First-principles data

* Fe2HfB2 (space group No. 139): vdW-DF2 density of states within about 0.4 eV of the Fermi level 0.604 states/eV per atom, largest spin moment on one atom 1.549 μB